formula, space group, case, functional, energy relative to the unstrained cell [meV/atom], "mean in-plane stress, positive in tension [GPa]"
hcp Y, "P6₃/mmc, No. 194", "ε_biax = +1.5% in the (112̄0) plane, all other strains zero", MEAM (force field), 4.708, 1.471
cubic Laves phase ZrMo₂, -, (001)-plane biaxial strain: +2.4%, EAM (force field), 22.21, 7.975